First-principles data

r2SCAN+rVV10 predicts that Nb7Se12 (C2/m) has a C46 of -0.2 GPa.

r2SCAN+rVV10 gives BaBiCuTe3 (P21/m, No. 11) a C46 of 0.7 GPa.

DFT (r2SCAN) predicts that RbHgRhF6 (P312) has an n-type DOS effective mass of 1.1 m_e, an effective conduction band density of states (300 K) of 2.8e+19 cm⁻³, an energy separation to the next conduction band of 0.88 eV, an effective mass of holes of 45 m_e, a hole density-of-states effective mass of 37 m_e and an effective density of states for holes at T = 300 K of 5.6e+21 cm⁻³.

r2SCAN+rVV10 predicts that CuGaI4 (I-4, No. 82) has a ratio of bulk to shear moduli (K/G) of 1.52, a speed of longitudinal sound waves of 2.33 km/s, a transverse acoustic velocity of 1.38 km/s, an average sound velocity of 1.53 km/s, a Debye temperature (ΘD) of 139 K and an amorphous limit of the lattice thermal conductivity of 0.26 W/(m K).

r2SCAN+rVV10 gives Cs2P2S6 (Immm, No. 71) a main component Vzz of the EFG tensor at Cs of 4.61 ×10²¹ V/m², a Cs quadrupolar asymmetry parameter ηQ of 0.56, a modulus of the cesium nuclear quadrupole coupling e²Qq/h of 0.382 MHz, a maximum cesium nuclear quadrupole resonance (NQR) frequency of 0.079 MHz, a main component Vzz of the EFG tensor at P of -5.07 ×10²¹ V/m² and a P quadrupolar asymmetry parameter ηQ of 0.46.

hybrid DFT (HSE06) predicts that Ag2ZrCl6 (R-3, No. 148) has a computed electronic band gap of 3.9 eV.

DFT (r2SCAN) predicts that V4WMo5 (P4/mmm, No. 123) has a density of electronic states at εF of 0.55 per eV per atom.

DFT (r2SCAN) predicts that LaMgRu (C2/m, No. 12) has a spectral width of the hyperbolic regime of 0.00 eV and an avg. Im ε_inter for λ from 800 to 2500 nm of 34.

DFT (r2SCAN) predicts that Li2GeWO6 (R3, No. 146) has a me* (∥ ab) of 0.77 m_e and an electron effective mass me* along the c direction of 9.4 m_e.

r2SCAN+U predicts that RbNiPdF6 (C2, No. 5) has an n-type DOS effective mass of 10 m_e, an effective conduction band density of states (300 K) of 8.5e+20 cm⁻³, a splitting between the lowest CB and the next like-spin CB of 3.87 eV, an energy offset to the CBM of the other spin channel of 0.52 eV, an effective mass of holes of 19 m_e and a hole density-of-states effective mass of 12 m_e.

DFT (r2SCAN) gives FeNiAs (Pm) a net magnetization of 0.0 μB/atom.

r2SCAN+rVV10 predicts that C38H34N6 (P-1) has a volume per atom of 9 Å³ per atom.

DFT (r2SCAN) gives Sc3Ni7P4 (C2/m, No. 12) a Bader partial charge averaged over Sc sites of 1.61 e, a Bader partial charge averaged over Ni sites of -0.15 e and a Bader partial charge averaged over P sites of -0.95 e.

DFT (r2SCAN) predicts that Th3In5 (Cmcm, No. 63) has a volume-normalised absorption cross-section of a small spherical particle in water over 400–700 nm of 15 μm²/μm³ and a volume-normalised absorption cross-section of a small spherical particle in water over 700–1350 nm of 4.3 μm²/μm³.

r2SCAN+rVV10 shifted to the HSE06 gap gives C9H21ClF3N3Si (R3c, No. 161) a static refractive index n(0) of 1.59, an electronic dielectric constant of 2.52, a RI at 589 nm of 1.60, a long-wavelength birefringence of 0.010, a Δn(589 nm) of 0.010 and an Abbe number of 67.

DFT (r2SCAN) predicts that HfMoAl (Amm2, No. 38) has a reflectivity (450 nm) of 56 %, a reflectivity (550 nm) of 58 %, a reflectivity (633 nm) of 60 % and a reflectivity (650 nm) of 60 %.

hybrid DFT (HSE06) gives CaAg2CrF8 (P2/m) a highest Cr on-site moment magnitude within atom-centered spheres of 2.42 Bohr magnetons, a highest Ag on-site moment magnitude within atom-centered spheres of 0.33 Bohr magnetons and a highest F on-site moment magnitude within atom-centered spheres of 0.11 Bohr magnetons.

DFT (r2SCAN) predicts that BaAg2S2 (I4/mmm, No. 139) has a NN Ag–S separation of 2.68 Å and a NN Ba–S separation of 3.34 Å.

DFT (r2SCAN) gives MnN (F-43m, No. 216) a real dielectric function ε1(633 nm) of 1.0 and an imaginary relative permittivity (2nk) at 633 nm of 14.

hybrid DFT (HSE06) gives CsAuPaS3 (Cmcm, No. 63) a computed Eg^dir of 2.33 eV.

r2SCAN+rVV10 predicts that K2MgU2Se6 (C2/m, No. 12) has an E_f of -1.5 eV/atom.

r2SCAN+rVV10 gives AgTiPS5 (P-1, No. 2) a CBM effective mass of 2.40 m_e.

DFT (r2SCAN) gives TlAsO4 (Cmcm) a main component Vzz of the EFG tensor at Tl of -24.3 ×10²¹ V/m², a Tl quadrupolar asymmetry parameter ηQ of 0.48, a main component Vzz of the EFG tensor at As of -3.09 ×10²¹ V/m², an As quadrupolar asymmetry parameter ηQ of 0.26, a modulus of the arsenic nuclear quadrupole coupling e²Qq/h of 23.3 MHz and a maximum arsenic nuclear quadrupole resonance (NQR) frequency of 11.8 MHz.

DFT (r2SCAN) predicts that BaSr4Al9 (R-3m) has a reflectivity (450 nm) of 56 %, a reflectivity (550 nm) of 57 %, a reflectivity (633 nm) of 53 % and a reflectivity (650 nm) of 53 %.